DFT results

Formula  Symmetry  Case  Method  Nearest-neighbor Pd-N distance (charge state -1) [Å]  Palladium displacement from the lattice site in the -1 charge state [Å]  Nearest-neighbor Pd-N distance (charge state -2) [Å]  Palladium displacement from the lattice site in the -2 charge state [Å]  Nearest-neighbor Pd-N distance (charge state -3) [Å]  Palladium displacement from the lattice site in the -3 charge state [Å]
GaAl₇N₈  Cm  palladium atom occupying an aluminum lattice site (Pd_Al), ordered alloy, Wyckoff position 2a, coordinated by 4 N at an average distance of 1.90 Å  HSE  2.13  0.03  2.16  0.28  2.19  0.40